First-principles data

crystal & space group & case & functional & remark & result \\
\hline
lead hafnium niobium oxide (Pb2HfNbO6) & I4mm & in the Pb2HfTiO6 lattice & AM05 & - & density of states N(E) averaged over approximately E$_{F}$ ± 0.2 eV 0.386 states/eV per atom \\
CaGe$_{2}$ (calcium digermanide) & P$\bar{3}$m1 & - & TPSS & - & computed E$_{gap}$ 0.00 eV \\
V$_{2}$N (divanadium nitride) & R$\bar{3}$m & - & PET-MAD-S 1.6 (machine-learned potential) & - & volume per atom 10.3 A^3/atom \\
LuGaO$_{3}$ & P6$_{3}$/mmc & -0.5% equibiaxial strain in (0001) & PET-OMAD-S (machine-learned potential) & - & energy difference ΔE with respect to the unstrained lattice 0.596 meV per atom; average in-plane stress (tensile positive) -1.631 GPa \\
BaCrSb2 & I4/mmm & -1.6% uniaxial strain along [001] & DFT-PBEsol & - & magnetic moment per atom 0.00 μB/atom \\
Cd$_{4}$SSe$_{2}$Te & Cm & -3% uniaxial strain parallel to [010] & DFT-PBE & - & distance from selenium to the furthest atom in its first coordination sphere 2.699 Å; ⟨ε$_{⊥}$⟩ 1.000 % \\
Cu4In3GaO8 & P-3m1 & - & MACE-MPA-0 (machine-learned potential) & - & G$_{VRH}$ 35.36 GPa; polycrystalline Young's modulus (Hill) 96.43 GPa; elastic modulus C$_{11}$ 156.5 GPa; elastic modulus C$_{12}$ 75.86 GPa; elastic modulus C$_{13}$ 83.51 GPa; elastic modulus C$_{33}$ 310.3 GPa \\
PtNiCu$_{2}$Al$_{4}$ & Pmmm & - & DFT-PBEsol & - & unit-cell edge length a 3.013 Å; lattice parameter b 5.840 Å; c 5.904 Å; theoretical density 7.813 g/cc; mean nearest-neighbour distance 2.545 Å; distance from aluminum to the closest atom in its first coordination shell 2.524 Å \\
K$_{2}$TaNbS$_{6}$ & P4/mmm & - & DFT-PBE & - & theoretical density 3.921 g/cc; mean nearest-neighbour distance 2.632 Å; unit-cell edge length a 4.866 Å; c 9.735 Å; shortest interatomic distance involving Nb 2.433 Å \\
AlB$_{3}$N$_{4}$ & Imm2 & at 4.5 GPa & GLLB-SC & doubtful & m$_{h}$* (harmonic average over directions) 1.173 m₀ \\
TiSiO$_{4}$ (titanium orthosilicate) & Pmn2$_{1}$ & - & DFT-PBEsol & - & transverse acoustic velocity v$_{T}$ in polycrystalline form 5.897 km/s; Debye temperature from elastic constants 933.8 K \\
Hf$_{4}$C$_{3}$N & R$\bar{3}$m & +2.4% equibiaxial strain in (11$\bar{2}$0) & DFT-PBEsol & - & computed E$_{gap}$ 0.00 eV \\